{"compound": "hydrogenated amorphous silicon carbide (SiC:H) with 42% H (modelled as Si40C44H60)", "system": "one Cl2 molecule, at one cell's lowest site, centred 2.26 Å from the nearest atom of the undisturbed glass, closest contact Cl to H 2.22 Å, at rest", "method": "r2SCAN+rVV10", "remark": "the glass is a bond-switching model; for the intact gas, which may also react with the glass", "net molecular charge (Bader) [e]": -0.28, "bond length of the molecule [Å]": 2.064, "displacement of the most displaced atom of the amorphous host [Å]": 0.48, "strain energy E_strain of the host glass [eV]": 0.33}
{"compound": "reaction WF₂Cl₄(g) + e⁻ → WF₂Cl₃(g) + Cl⁻(g)", "method": "r2SCAN-D4//ωB97X-D3(BJ)", "remark": "not checked against measurements", "0 K thermochemical threshold energy [eV]": -0.81}